formula	space group	functional	average volume per atom [Å^3/atom]
Be3Mg3Se4Te2	P3m1, no. 156	PET-MAD-S 1.6 (machine-learned potential)	23.7
Ge2CN4	Aea2, no. 41	r²SCAN	14.7
Ga4PAs2Sb	Pmm2, no. 25	r²SCAN	23.5
AlHg2CuTeS3	P1, no. 1	BEEF-vdW	25.4